Calculated properties

## OsSeS (P2<sub>1</sub>3)
r2SCAN results
total magnetic moment per atom: 0.00 μB/atom

## ZnAl2GeAs4 (I-42m)
r2SCAN results
ε<sub>elec</sub> from r2SCAN: 10.36

## ordered ScAs<sub>0.5</sub>P<sub>0.5</sub>(10-14) surface (R-3m)
PBEsol results
surface energy σ: 0.84 J/m2

## Cd<sub>4</sub>(OH)S<sub>3</sub>Cl (P2<sub>1</sub>/m)
HSE06 results
theoretical VBM–CBM gap: 2.42 eV

## Mn<sub>2</sub>Au<sub>2</sub>OS<sub>3</sub>(11-23) surface (P3m1)
r2SCAN results
surface energy σ: 0.63 J/m2

## Fe<sub>5</sub>(BO<sub>3</sub>)<sub>4</sub> (P-1)
r2SCAN+U results
K<sub>0</sub>: 130 GPa

## Mo<sub>3</sub>N (Amm2)
r2SCAN results
formation energy from the elements: -0.19 eV/atom

## GeSi2N4 (R-3)
r2SCAN results
G-modulus: 115 GPa
Young's modulus (Y): 298 GPa

## BaThS<sub>3</sub> (Pnma)
HSE06 results
theoretical minimum direct energy gap: 2.45 eV
theoretical E<sub>g</sub> (with SOC): 2.38 eV

## WTeSe (Pnnm)
r2SCAN+rVV10 results
total magnetic moment per atom: 0.00 μB/atom

## Sc<sub>9</sub>Sn<sub>2</sub>N<sub>8</sub>(0001) surface (P-3m1)
r2SCAN results
surface energy σ: 0.66 J/m2

## Cd4(SH)S3Br (P21/m)
r2SCAN+rVV10 results
volume per atom: 24.6 Å3/atom